DFT results

Calculations on Sr2Ca(PO4)2 (space group R-3m) with an estimate of Ce³⁺'s light (r2SCAN+U ΔSCF and a learned potential's force constants, scaled to measurement) yield a predicted energy of the 5d–4f luminescence of Ce³⁺ of 3.85 eV.